Simulation summary

| compound | symmetry | method | E_form [eV/atom] |
|---|---|---|---|
| Sr₃B₂S₆ | C2/c | r2SCAN meta-GGA | -1.61 |